Calculated properties

According to ωB97M-V/SMD//B3LYP-D4 with no outer waters, [Hf(C₄H₃O₆)(OH)₃(H₂O)]²⁻(aq) (distorted octahedral, singlet, ligand bound by 1 alcohol O and 1 carboxyl O, protonated at alcohol O; ligand, in any protonation state: L-tartrate) has a Hf charge in Knizia's intrinsic atomic orbital scheme of 1.68 e, an intrinsic atomic orbital charge on the L-tartrate ligand of -2.18 e, a mean IAO charge of the hydroxo ligands of -0.53 e, an IAO charge on the water ligand of 0.07 e and an IAO charge on the most positive H of 0.420 e.
At the ωB97M-V/SMD//B3LYP-D4 with no outer waters level, the aqueous [HfCl(OH)₄(H₂O)]⁻ ion (octahedral, S = 0) shows a Hf charge in Knizia's intrinsic atomic orbital scheme of 1.59 e, a Knizia IAO charge on the ligated Cl atom of -0.66 e, a mean IAO charge of the hydroxo ligands of -0.53 e, an IAO charge on the water ligand of 0.16 e and an IAO charge on the most positive H of 0.433 e.
According to ωB97M-V/SMD//B3LYP-D4 with no outer waters, aqueous [Hf(C5H7O2)(OH)(H2O)4]²⁺ (pentagonal bipyramidal, singlet, ligand bound by 2 carbonyl O; ligand, in any protonation state: acetylacetonate) has a Hf charge in Knizia's intrinsic atomic orbital scheme of 1.76 e, an intrinsic atomic orbital charge on the acetylacetonate ligand of -0.28 e, an average net charge per water ligand from IAO population analysis of 0.22 e, a q_IAO(OH ligand) of -0.34 e and an IAO charge on the most positive H of 0.451 e.
At the ωB97M-V/SMD//B3LYP-D4 with no outer waters level, aqueous [Hf(OH)4(H2O)2] (distorted octahedral, singlet) shows a Hf charge in Knizia's intrinsic atomic orbital scheme of 1.69 e, an average net charge per water ligand from IAO population analysis of 0.17 e, a mean IAO charge of the hydroxo ligands of -0.51 e and an IAO charge on the most positive H of 0.435 e.
According to ωB97M-V/SMD//B3LYP-D4 with no outer waters, [HfF₄(OH)₂]²⁻(aq) (octahedral, S = 0) has a Hf charge in Knizia's intrinsic atomic orbital scheme of 1.77 e, an IAO atomic charge averaged over the F ligands of -0.65 e, a mean IAO charge of the hydroxo ligands of -0.58 e and an IAO charge on the most positive H of 0.384 e.
According to ωB97M-V/SMD//B3LYP-D4 with no outer waters, aqueous [Hf(NH2O)(OH)3(H2O)2] (distorted pentagonal bipyramidal, singlet, ligand bound by 1 O on N and 1 amine N; ligand, in any protonation state: hydroxylamine) has a Hf charge in Knizia's intrinsic atomic orbital scheme of 1.65 e, a NH₂O ligand charge (IAO) of -0.38 e, an average net charge per water ligand from IAO population analysis of 0.17 e, a mean IAO charge of the hydroxo ligands of -0.54 e and an IAO charge on the most positive H of 0.435 e.
According to ωB97M-V/SMD//B3LYP-D4 with no outer waters, [Hf(CHO₂)(OH)₃(H₂O)₂](aq) (distorted octahedral, singlet, ligand bound by 1 carboxyl O; ligand, in any protonation state: formate) has a Hf charge in Knizia's intrinsic atomic orbital scheme of 1.72 e, a CHO₂ ligand charge (IAO) of -0.59 e, a mean IAO charge of the hydroxo ligands of -0.47 e, an average net charge per water ligand from IAO population analysis of 0.14 e and an IAO charge on the most positive H of 0.439 e.
At the ωB97M-V/SMD//B3LYP-D4 with no outer waters level, [HfCl₃(OH)₃]²⁻(aq) (octahedral, S = 0) shows a Hf charge in Knizia's intrinsic atomic orbital scheme of 1.42 e, an IAO atomic charge averaged over the Cl ligands of -0.63 e, a mean IAO charge of the hydroxo ligands of -0.51 e and an IAO charge on the most positive H of 0.385 e.
At the ωB97M-V/SMD//B3LYP-D4 with no outer waters level, aqueous [HfCl3(H2O)5]⁺ (dodecahedral, singlet) shows a Hf charge in Knizia's intrinsic atomic orbital scheme of 1.46 e, an IAO atomic charge averaged over the Cl ligands of -0.50 e, an average net charge per water ligand from IAO population analysis of 0.21 e and an IAO charge on the most positive H of 0.446 e.
At the ωB97M-V/SMD//B3LYP-D4 with no outer waters level, [Hf(C₆H₄O₂)(OH)₄]²⁻(aq) (octahedral, singlet, ligand bound by 2 phenolic O; ligand, in any protonation state: catecholate) shows a Hf charge in Knizia's intrinsic atomic orbital scheme of 1.65 e, an intrinsic atomic orbital charge on the catecholate ligand of -1.34 e, a mean IAO charge of the hydroxo ligands of -0.58 e and an IAO charge on the most positive H of 0.379 e.
According to ωB97M-V/SMD//B3LYP-D4 with no outer waters, aqueous [HfCl4(H2O)2] (octahedral, singlet) has a Hf charge in Knizia's intrinsic atomic orbital scheme of 1.26 e, an IAO atomic charge averaged over the Cl ligands of -0.43 e, an average net charge per water ligand from IAO population analysis of 0.23 e and an IAO charge on the most positive H of 0.453 e.
According to ωB97M-V/SMD//B3LYP-D4 with no outer waters, [Hf(C₆H₄O₂)(OH)₂(H₂O)₂](aq) (distorted octahedral, singlet, ligand bound by 2 phenolic O; ligand, in any protonation state: catecholate) has a Hf charge in Knizia's intrinsic atomic orbital scheme of 1.74 e, an intrinsic atomic orbital charge on the catecholate ligand of -1.20 e, a mean IAO charge of the hydroxo ligands of -0.47 e, an average net charge per water ligand from IAO population analysis of 0.20 e and an IAO charge on the most positive H of 0.448 e.
According to ωB97M-V/SMD//B3LYP-D4 with no outer waters, [Hf(HO₂)(OH)₃(H₂O)₂](aq) (distorted pentagonal bipyramidal, singlet, ligand bound by 1 O and 1 OH, protonated at coordinated O; ligand, in any protonation state: peroxide) has a Hf charge in Knizia's intrinsic atomic orbital scheme of 1.69 e, a HO₂ ligand charge (IAO) of -0.47 e, an average net charge per water ligand from IAO population analysis of 0.18 e, a mean IAO charge of the hydroxo ligands of -0.52 e and an IAO charge on the most positive H of 0.437 e.
At the ωB97M-V/SMD//B3LYP-D4 with no outer waters level, [Hf(C₂H₅NO₂)(OH)₄(H₂O)](aq) (distorted octahedral, singlet, ligand bound by 1 carboxyl O, protonated at amine N; ligand, in any protonation state: glycinate) shows a Hf charge in Knizia's intrinsic atomic orbital scheme of 1.68 e, an intrinsic atomic orbital charge on the glycinate ligand of 0.16 e, a mean IAO charge of the hydroxo ligands of -0.50 e, an IAO charge on the water ligand of 0.17 e and an IAO charge on the most positive H of 0.435 e.
At the ωB97M-V/SMD//B3LYP-D4 with no outer waters level, the [Hf(NH₂O)(OH)(H₂O)₅]2+ cation in aqueous media (distorted dodecahedral, singlet, ligand bound by 1 O on N and 1 amine N; ligand, in any protonation state: hydroxylamine) shows a Hf charge in Knizia's intrinsic atomic orbital scheme of 1.71 e, a NH₂O ligand charge (IAO) of -0.29 e, a q_IAO(OH ligand) of -0.46 e, an average net charge per water ligand from IAO population analysis of 0.21 e and an IAO charge on the most positive H of 0.448 e.